crystal & case & theory & remark & total Bader charge of the atoms originally in the adsorbate [e] & work function shift upon adsorption [eV] \\
\hline
adsorbed XeF$_2$ on θ-phase TaN(0001) with every next-layer N site taken by NH & coverage 1.12 per nm², reacted: split into Xe (unbound) and 2 × HF (with H from the surface, unbound), 2 Xe-F bonds opened & r2SCAN+rVV10 & an idealized termination & -1.53 & 1.84 \\